formula	case	functional	remark	segregation energy relative to a substitutional site in bulk Mo (negative = favorable segregation) [eV]
Re at the Σ13 (431)[-111] symmetric tilt grain boundary in bcc Mo	substituting for Mo 3.5 Å from the boundary plane, one solute atom per 1.01 nm²	r²SCAN	this method missed its lab check	-0.05